Simulation summary

manganese metastannate (MnSnO3) (No. 15) by r2SCAN+U → Mn-site μ_spin magnitude (incl. SOC) 4.16 Bohr magnetons
Sc2CrIr5B2 (No. 127) by r²SCAN → Cr-site μ_spin magnitude (incl. SOC) 2.74 Bohr magnetons
TiTa4Nb (No. 164) by r²SCAN → Ti-site μ_spin magnitude (incl. SOC) 0.50 Bohr magnetons, total spin moment M_spin with spin–orbit coupling (SOC) 0.67 μB per formula unit
Pb5Cu2(CO3)(SO4)3(OH)6 (Pmn21) by r2SCAN+U+rVV10 → Cu-site μ_spin magnitude (incl. SOC) 0.73 Bohr magnetons
FeRhIr6 (No. 123) by r²SCAN → Fe-site μ_spin magnitude (incl. SOC) 3.18 Bohr magnetons
Mn2PdPt3 (No. 26) by r²SCAN → Mn-site μ_spin magnitude (incl. SOC) 4.05 Bohr magnetons
CsZn2UCl8 (No. 148) by r2SCAN+U → U-site μ_spin magnitude (incl. SOC) 2.62 Bohr magnetons, total spin moment M_spin with spin–orbit coupling (SOC) 2.90 μB per formula unit
La6FeSn2S14 (No. 143) by r²SCAN → Fe-site μ_spin magnitude (incl. SOC) 3.47 Bohr magnetons, total spin moment M_spin with spin–orbit coupling (SOC) 4.00 μB per formula unit